Computed values

## cubic CdS(110)/KPrS$_{2}$(10$\bar{1}$4) stack
r2SCAN+rVV10 with HSE06 band edges results
remark: 4f levels left out
valence band offset E$_{v}$(CdS) − E$_{v}$(KPrS$_{2}$): 0.49 eV
conduction band offset E$_{c}$(CdS) − E$_{c}$(KPrS$_{2}$): -0.47 eV